Zr-Pt-Cu compound Zr4PtCu [#123], Au_Pt defect, 1/4 substitution
functional: SG4
substitution energy: 0.90 eV

Nb3Ru [Pm-3n], V substituting for Nb, 1 in 24
functional: DFT-HSE06
substitution energy: 0.15 eV

calcium titanate-type MgAl2O4, Sn_Mg defect, 1/6 substitution
functional: DFT-r2SCAN
substitution energy: 6.99 eV

La2Cu4AlSn3 [C222], Ga substituting for Sn (4-fold site), 1 in 9
functional: optB88-vdW
remark: doubtful: it includes the strain energy of another functional's geometry
substitution energy: -0.07 eV

RuAgF6 [P-31c], Ir substituting for Ru, 1 in 6
functional: r²SCAN+rVV10
substitution energy: 2.05 eV

Zr2IrP [P-1], Nb substituting for Zr (next to 3 Ir and 4 P), 1 in 16
functional: DFT-HSE06
substitution energy: 0.96 eV

D022 TiAl3 [#139], Mo_Ti defect, 1/9 substitution
functional: SOGGA
substitution energy: 0.26 eV

ordered Sn0.125Ge0.625Si0.25 [#82], Pb_Sn defect, 1/5 substitution
functional: DFT-r2SCAN
substitution energy: 0.54 eV

calcium thallium nitride Ca3TlN [#221], Pb_Ca defect, 1/24 substitution
functional: DFT-r2SCAN
remark: doubtful
substitution energy: 1.22 eV

titanium sulfide TiS [#187], Sc_Ti defect, 1/18 substitution
functional: DFT-PBEsol
substitution energy: -0.16 eV

magnesium carbide MgC2 [#136], Sn_Mg defect, 1/8 substitution
functional: DFT-PBEsol
substitution energy: 3.96 eV

SC16 GaAs [#205], Cd_Ga defect, 1/16 substitution
functional: DFT-r2SCAN
substitution energy: 0.75 eV

strontium rhodium arsenide SrRh2As2 [#14], La_Sr defect, 1/8 substitution
functional: DFT-PBEsol
substitution energy: -0.41 eV

Ir-Rh-Pt compound IrRh2Pt [#123], Mn_Rh defect, 1/16 substitution
functional: DFT-r2SCAN
substitution energy: -1.07 eV

zinc blende InAs [#216], Cl_As defect, 1/16 substitution
functional: DFT-PBEsol
remark: doubtful
substitution energy: 0.57 eV

calcium ruthenium phosphide CaRu6P4 [#187], S_P defect (9-fold site), 1/12 substitution
functional: r²SCAN+rVV10
substitution energy: 1.37 eV

Ru-Ni-Al compound RuNi3Al4 [#65], Ir_Ru defect, 1/4 substitution
functional: DFT-r2SCAN
substitution energy: -0.38 eV

magnesium zinc oxide Mg5ZnO6 [#155], Cd_Zn defect, 1/4 substitution
functional: AM05
remark: doubtful: it includes the strain energy of another functional's geometry
substitution energy: 1.25 eV

Sc-Zr-Al compound ScZr2Al [#123], Hf_Zr defect, 1/16 substitution
functional: SG4
remark: doubtful: it includes the strain energy of another functional's geometry
substitution energy: 0.14 eV

α-As2Te3, Al_As defect (3-fold site), 1/12 substitution
functional: OFR2
remark: doubtful: it includes the strain energy of another functional's geometry
substitution energy: -0.76 eV

La4GePTe2 [#10], Br_P defect, 1/4 substitution
functional: DFT (LDA)
remark: doubtful: it includes the strain energy of another functional's geometry
substitution energy: -0.46 eV

TaTi3C4 [Pm-3m], Ge substituting for C (next to 2 Ta and 4 Ti), 1 in 16
functional: PET-MAD-S 1.6 (machine-learned potential)
substitution energy: 3.55 eV

Pd6BBi2 [#225], Ge_Bi defect, 1/8 substitution
functional: PET-MAD-S 1.6 (machine-learned potential)
substitution energy: 0.11 eV

WMo4S4Se6, Te_Se defect (site 1 of 6) in a sheet, 1/12 substitution
functional: MS1
remark: doubtful: it includes the strain energy of another functional's geometry
substitution energy: 0.63 eV